DFT results

6H-ZnS / GW (G0W0@r2SCAN) / calculated smallest direct gap 3.69 eV / QP weight at the VBM 0.78 / Z(CBM) 0.81 / calculated E_g^SOC 3.67 eV / calculated E_g^dir (with SOC) 3.67 eV [measured: band gap 3.84 eV (6H)]
B3AsO6 (C2/c) / DFT (r2SCAN) / calculated smallest direct gap 4.80 eV
Cs2TlAlH6 (Fm-3m) / hybrid DFT (HSE06) / calculated smallest direct gap 2.65 eV / calculated E_g^SOC 1.62 eV / calculated E_g^dir (with SOC) 2.08 eV
Ba2TeF2 (I4/mmm) / hybrid DFT (HSE06) / calculated smallest direct gap 3.22 eV / calculated E_g^SOC 2.93 eV / calculated E_g^dir (with SOC) 2.94 eV
Li3TlCl6 (R3) / hybrid DFT (HSE06) / calculated smallest direct gap 3.59 eV / calculated E_g^SOC 3.50 eV / calculated E_g^dir (with SOC) 3.57 eV
PdS6I2 (P-1) / hybrid DFT (HSE06) / calculated smallest direct gap 1.78 eV / calculated E_g^SOC 1.50 eV / calculated E_g^dir (with SOC) 1.73 eV
Rb4MnF6 (R-3c) / hybrid DFT (HSE06) / calculated smallest direct gap 4.69 eV
CsAgF5 (Immm) / hybrid DFT (HSE06) / calculated smallest direct gap 1.43 eV
Mn(CO3)2 (P21/c) / r2SCAN+U / calculated smallest direct gap 1.94 eV
C18H18N4O10S2 (P-1) / hybrid DFT (HSE06) / calculated smallest direct gap 3.44 eV / calculated E_g^SOC 3.43 eV
Ag2Rh2TiS6 (C2/m) / hybrid DFT (HSE06) / calculated smallest direct gap 1.57 eV / calculated E_g^SOC 1.15 eV
Ce4NpS10 (I4/m) / hybrid DFT (HSE06) / calculated smallest direct gap 1.73 eV
YZnPS (R-3m) / hybrid DFT (HSE06) / calculated smallest direct gap 1.94 eV / calculated E_g^SOC 1.75 eV
NaZnAsO4·2H2O (P-1) / DFT (r2SCAN) / calculated smallest direct gap 4.03 eV
LiNb3Rh4Bi4 (I-42m) / hybrid DFT (HSE06) / calculated smallest direct gap 1.48 eV / calculated E_g^SOC 0.90 eV / calculated E_g^dir (with SOC) 1.40 eV
K2TcI4Br2 (C2/m) / hybrid DFT (HSE06) / calculated smallest direct gap 1.89 eV